Calculated properties

GGA-PBEsol run on CaHfO3 (space group R-3) finished: shear modulus (VRH average) = 63.30 GPa, Young's modulus (Voigt–Reuss–Hill average) = 165.2 GPa, C11 = 271.7 GPa, C12 = 134.5 GPa, C13 = 80.77 GPa
GGA-PBEsol run on MgMoF6 (space group P-31c), +1.6% biaxial strain in the (0001) plane, other dimensions held finished: density of states within about 0.4 eV of the Fermi energy = 0.513 states/eV per atom, spin polarisation near the Fermi level = 100 %, maximum spin magnetic moment on a single atom = 1.248 Bohr magnetons, strain energy Es = 1.147 meV per atom, average in-plane stress (σxx + σyy)/2 (tensile > 0) = 0.794 GPa
MS-B86bl run on Ruddlesden–Popper Sr₃V₂O₇, at 3 GPa finished: density of states within about 0.4 eV of the Fermi energy = 0.324 states/eV per atom, spin polarisation near the Fermi level = 89.02 %, maximum spin magnetic moment on a single atom = 1.005 Bohr magnetons
r²SCAN run on orthorhombic YInTi₂O₇ (space group Imma) finished: mass density = 5.426 g/cm^3, ⟨dNN⟩ = 2.000 Å, cell length a = 7.009 Å, b-axis lattice constant = 7.179 Å, lattice parameter c = 10.01 Å, Ti-site bond length averaged over the 6 nearest neighbours = 1.949 Å
HSE run on zinc-blende HgSe (space group F4̄3m) finished: computed energy band gap = 0.00 eV; vs measured: band gap = 0.0 eV (zero-gap material)
PET-MAD-S 1.6 (machine-learned potential) run on rhombohedral ordered CoGa₀.₇₅Al₀.₂₅ (space group R3̄m) finished: cell volume per atom = 11.4 Å³ per atom
WC run on rhombohedral MgHg₅Te₆ (space group R32) finished: computed energy band gap = 0.00 eV
PET-OMat-S (machine-learned potential) run on orthorhombic HfZr₂Pd₄Ge₂Si₂ (space group Immm) finished: shear modulus (VRH average) = 71.20 GPa, Young's modulus (Voigt–Reuss–Hill average) = 185.2 GPa, VRH Poisson's ratio = 0.300, vL (polycrystal) = 5.291 km s⁻¹, shear sound speed (polycrystalline) = 2.826 km s⁻¹, Debye temperature (elastic) = 367.5 K
r²SCAN run on rhombohedral ScCo₂NbO₆ (space group R3) finished: maximum spin magnetic moment on a single atom = 2.670 Bohr magnetons
GGA-PBEsol run on Y3Pd3Zn2Cd (space group Amm2) finished: cell volume per atom = 19.6 Å³ per atom
GGA-PBEsol run on Zn6Te5S (space group I222) (remark: doubtful) finished: reciprocal of the direction-averaged inverse hole effective mass = 0.339 m_0
HSE run on triclinic ordered MgGeSb₀.₅P₀.₅As (space group P1) finished: formation energy per atom = -0.28 eV atom⁻¹